Calculated properties

crystal & symmetry & case & theory & remark & result \\
\hline
Ti2ZrSr3O9 & P-3m1, No. 164 & -0.75% biaxial strain parallel to (11-20) & rigid-ion Morse (force field) & - & strain energy E_s 1.495 meV per atom; ⟨σ_∥⟩ (tension positive) -2.525 GPa \\
SnSi & Pmma & -3% biaxial strain in the (010) plane, other dimensions held & MACE-MPA-0 (machine-learned potential) & - & strain energy E_s 22.79 meV per atom; ⟨σ_∥⟩ (tension positive) -4.910 GPa \\
double perovskite InAgCs2F6 & - & uniaxial [001] strain of -3% & MACE-MPA-0 (machine-learned potential) & - & strain energy E_s 1.330 meV per atom; longitudinal stress in uniaxial tension (+) or compression (−) -0.812 GPa \\
NbTi3N4 & P4/mmm, No. 123 & uniaxial [110] strain of -1.2% & GGA-PBE & doubtful & strain energy E_s 2.642 meV per atom \\
Ga4Na9 & Cmcm, No. 63 & -1.5% biaxial strain parallel to (001) & PET-OMat-S (machine-learned potential) & - & strain energy E_s 1.576 meV per atom; ⟨σ_∥⟩ (tension positive) -0.642 GPa \\
ordered Hg0.5Zn0.5S & Cm, No. 8 & -1.5% biaxial strain parallel to (010) & r²SCAN & - & strain energy E_s 3.368 meV per atom; ⟨σ_∥⟩ (tension positive) -1.516 GPa \\
zinc-blende Si0.5Ge0.5 & - & sheared by +1.12% between the [110] and [001] axes & Tersoff (force field) & - & strain energy E_s 0.580 meV per atom; shearing stress (τ) 0.780 GPa \\
ordered HgS0.5Te0.5 & P-4m2, No. 115 & uniaxial [001] strain of +1% & PET-OMAD-S+D3(BJ) (machine-learned potential) & - & strain energy E_s 0.267 meV per atom; longitudinal stress in uniaxial tension (+) or compression (−) 0.296 GPa \\
BaSrTi2O6 & P4/mmm & +1.5% biaxial strain in the (100) plane & rigid-ion Morse (force field) & - & strain energy E_s 3.729 meV per atom; ⟨σ_∥⟩ (tension positive) 3.133 GPa \\
RuZrSi & P-62m, No. 189 & +3% biaxial strain parallel to (11-20) & PET-MAD-S 1.6 (machine-learned potential) & - & strain energy E_s 27.83 meV per atom; ⟨σ_∥⟩ (tension positive) 8.972 GPa \\
WTi4C5 & R-3m, No. 166 & +0.8% biaxial strain parallel to (0001) & GFN1-xTB (tight binding) & - & strain energy E_s 1.831 meV per atom; ⟨σ_∥⟩ (tension positive) 3.813 GPa \\
Rh3Li & Imm2, No. 44 & +1.6% biaxial strain parallel to (100) & PET-MAD-S 1.6 (machine-learned potential) & - & strain energy E_s 6.856 meV per atom; ⟨σ_∥⟩ (tension positive) 5.058 GPa \\
ordered CdSe0.375Te0.625 & Pm, No. 6 & uniaxial [010] strain of -1.2% & bond-order (force field) & - & strain energy E_s 0.643 meV per atom; longitudinal stress in uniaxial tension (+) or compression (−) -0.520 GPa \\
ordered WS1.5Se0.5 & Cm, No. 8 & under biaxial strain of +2% in the (100) plane, other dimensions fixed & r²SCAN & doubtful: it includes the strain energy of another functional's geometry & strain energy E_s -4.030 meV per atom \\
CdZn4O5 & Cm & -1.6% biaxial strain in the (001) plane & MACE-MPA-0 (machine-learned potential) & - & strain energy E_s 2.615 meV per atom; ⟨σ_∥⟩ (tension positive) -1.982 GPa \\
ordered WS0.5Se1.5 & P3m1, No. 156 & under biaxial strain of -3.6% in the (0001) plane, other dimensions fixed & rev-vdW-DF2 & - & strain energy E_s 43.61 meV per atom; ⟨σ_∥⟩ (tension positive) -10.41 GPa \\